At the PBEsol+DMFT at 600 K with a fixed double counting, paramagnetic level, cubic Ti₃V [Fm3̄m, no. 225] shows a charge gap of the paramagnetic DMFT solution of 0.0 eV, a m*/m_DFT from DMFT of 1.45, a Sommerfeld parameter γ per f.u. in dynamical mean-field theory (DMFT) of 35.7 mJ/(mol K²), a largest DMFT instantaneous on-site magnetic moment (z component) of 2.20 μB and a maximum single-axis long-lived local moment of the paramagnetic phase from DMFT of 1.01 μB.
At the r2SCAN+DMFT at 600 K with a fixed double counting, paramagnetic level, tetragonal LaMn₂P₂ [I4/mmm, no. 139] (double counting: fixed, kelvin: 600) shows a charge gap of the paramagnetic DMFT solution of 0.0 eV and a largest DMFT instantaneous on-site magnetic moment (z component) of 2.90 μB.
At the PBEsol+DMFT at 600 K with a fixed double counting, paramagnetic level, tetragonal YMn₂Ge₂ [I4/mmm, no. 139] shows a charge gap of the paramagnetic DMFT solution of 0.0 eV, a largest DMFT instantaneous on-site magnetic moment (z component) of 3.31 μB and a DMFT persistent local moment of 3.02 μB.
At the PBEsol+DMFT at 600 K with a fixed double counting, paramagnetic level, orthorhombic VNiSi [Pnma, no. 62] shows a charge gap of the paramagnetic DMFT solution of 0.0 eV, a m*/m_DFT from DMFT of 1.45, a Sommerfeld parameter γ per f.u. in dynamical mean-field theory (DMFT) of 8.7 mJ/(mol K²), a largest DMFT instantaneous on-site magnetic moment (z component) of 1.98 μB and a maximum single-axis long-lived local moment of the paramagnetic phase from DMFT of 0.48 μB.